According to PBEsol, 1L-GeSe in the SnS-type phase (at -2% strain along the zigzag axis with the other axis held, relaxed from a polar start) (remark: not checked against measurements) has an armchair lattice parameter aac of 4.071 Å, an in-plane lattice constant along zigzag of 3.864 Å, a thickness t between the top and bottom planes of atoms of 2.66 Å, a polar cation displacement along the armchair direction of 0.233 Å, an in-plane 2D polarization of 294 pC/m and a Z_eff per metal atom over its polar displacement of 6.2 e.